{"formula": "NbZrCN", "sg": "P4/mmm", "case": "uniaxially strained by -0.5% along [100]", "xc": "PBEsol", "density of states at the Fermi level [states/eV per atom]": 0.350, "mean Fermi velocity [10⁵ m/s]": 7.912, "energy relative to the unstrained cell [meV/atom]": 0.409, "uniaxial stress, positive in tension [GPa]": -2.182}